{"formula": "CaY2ScAl3HfO12", "sg": "Ibca", "xc": "DFT-r2SCAN", "net spin moment [μB/atom]": 0.00}
{"formula": "CoLaSi(110) surface", "sg": "P213, #198", "xc": "DFT-r2SCAN", "remark": "on (110), nearest to Co", "r2SCAN dissociative adsorption energy of CH4 (adjacent fragments) [eV]": -0.49}